Computed values

r2SCAN+U run on manganese(III) fluoride (P312) finished: calculated minimum direct band gap = 0.98 eV
r²SCAN run on InCuF₆ (R-3) finished: E_f = -2.22 eV atom⁻¹
r2SCAN+D4 run on Hg₆O₃Br (P-1) finished: calculated minimum direct band gap = 1.65 eV
GGA-PBE run on La₂O₅Te (P2₁) finished: density = 5.70 g/cc, E_hull (compound itself excluded from the hull) = 15 meV atom⁻¹, cohesive energy (E_coh) = 5.91 eV atom⁻¹
r²SCAN run on Eu₂Sr₂Sb₂O (I4/mmm) finished: average volume per atom = 29.6 Å³/atom
G₀W₀@r2SCAN run on BOF (Pca21), start: r²SCAN finished: minimum direct G0W0 band gap (r2SCAN starting point) = 13.46 eV, smallest vertical gap minus band gap by single-shot GW on r2SCAN orbitals = 0.00 eV
r2SCAN+U run on Fe₄F₁₃ (C2) finished: maximum atomic magnetic moment μ_max = 4.07 μ_B, μ0M = 0.05 T, energy change from FM to the most stable non-FM ordering = -158.9 meV per magnetic atom
HSE06 run on TlSrF3 (P4/nmm) finished: E_f = -3.15 eV atom⁻¹